{"formula": "Co", "sg": "Fm-3m", "case": "open step along [11-2] on the (111) surface, unreconstructed, one layer high, from the vicinal (354) surface with terraces 9.8 Å wide", "xc": "r2SCAN+rVV10 on rescaled PBEsol geometries", "remark": "such dipoles came out smaller than the few measured ones", "step dipole per period along the edge (positive values lower the work function) [D]": 0.397}